At the r²SCAN-D4//ωB97X-D3(BJ) level, the gas-phase dissociation GeMe3(CH2tBu) → GeMe2(CH2tBu) + CH3 (remark: not checked against measurements) shows a bond dissociation energy at 0 K of 3.10 eV.
At the CCSD(T)//ωB97X-D3(BJ) level, the reaction MoF(OH)(g) → MoF(g) + OH(g) (remark: not checked against measurements) shows a bond dissociation energy at 0 K of 4.23 eV.
According to CCSD(T)//ωB97X-D3(BJ), TeCl4 → TeCl3 + Cl (gas phase) (remark: not checked against measurements) has a bond dissociation energy at 0 K of 2.51 eV.
At the ωB97M-V//ωB97X-D3(BJ) level, the gas-phase dissociation GaMe3(OH2) → GaMe2(OH2) + CH3 (remark: not checked against measurements) shows a bond dissociation energy at 0 K of 3.32 eV.
According to r²SCAN-D4//ωB97X-D3(BJ), the reaction TeH(SiH3)(g) → TeH(g) + SiH3(g) (remark: not checked against measurements) has a bond dissociation energy at 0 K of 2.52 eV.
At the r²SCAN-D4//ωB97X-D3(BJ) level, the gas-phase dissociation HfH(iPr)3 → HfH(iPr)2 + iPr (remark: not checked against measurements) shows a bond dissociation energy at 0 K of 2.94 eV.
At the r²SCAN-D4//ωB97X-D3(BJ) level, the gas-phase dissociation BMe2(AsH3) → BMe2 + AsH3 (remark: not checked against measurements; the neutral has a lower form) shows a bond dissociation energy at 0 K of 0.55 eV.
At the B2GP-PLYP-D3(BJ)//ωB97X-D3(BJ) level, the gas-phase dissociation LaCl2(NMe2) → LaCl2 + NMe2 (remark: not checked against measurements) shows a bond dissociation energy at 0 K of 3.72 eV.
At the ωB97M-V//ωB97X-D3(BJ) level, the gas-phase dissociation Zr(NMe2)3 → Zr(NMe2)2 + NMe2 (remark: not checked against measurements; a ground state's spin is unsure; spin-contaminated) shows a bond dissociation energy at 0 K of 3.84 eV.
According to PBE0-D3(BJ)//ωB97X-D3(BJ), the gas-phase dissociation CFBr2 → CBr2 + F (remark: not checked against measurements) has a bond dissociation energy at 0 K of 4.37 eV.
According to r²SCAN-D4//ωB97X-D3(BJ), the gas-phase dissociation Sn(hmds) → Sn + hmds (hmds: bis(trimethylsilyl)amido) (remark: not checked against measurements; an atom's spin-orbit lowering may be too small) has a bond dissociation energy at 0 K of 3.10 eV.
At the ωB97M-V//ωB97X-D3(BJ) level, the gas-phase fragmentation of Ir(OH) into atomic iridium and OH (remark: not checked against measurements) shows a bond dissociation energy at 0 K of 3.36 eV.
At the B2GP-PLYP-D3(BJ)//ωB97X-D3(BJ) level, the gas-phase dissociation Te(OH)(OMe) → Te(OMe) + OH (remark: not checked against measurements) shows a bond dissociation energy at 0 K of 2.81 eV.
At the B2GP-PLYP-D3(BJ)//ωB97X-D3(BJ) level, the gas-phase dissociation SnEt3Cl → SnEt3 + Cl (remark: not checked against measurements) shows a bond dissociation energy at 0 K of 4.27 eV.
According to PBE0-D3(BJ)//ωB97X-D3(BJ), the reaction Rh(O2CH)2(g) → Rh(O2CH)(g) + O2CH(g) (remark: not checked against measurements) has a bond dissociation energy at 0 K of 3.84 eV.
At the B2GP-PLYP-D3(BJ)//ωB97X-D3(BJ) level, the gas-phase dissociation AsO2(OH) → AsO(OH) + O (remark: not checked against measurements) shows a bond dissociation energy at 0 K of 2.81 eV.